Computed values

At the GGA-PBE level, In4AsPSb2 (Pm) shows a mean distance from As to its 4 nearest neighbours of 2.696 Å and a mean distance from P to its 4 nearest neighbours of 2.626 Å.
At the GGA-PBEsol level, BiSbAs2O8 (Pm) (remark: doubtful) shows a mean distance from As to its 4 nearest neighbours of 1.702 Å.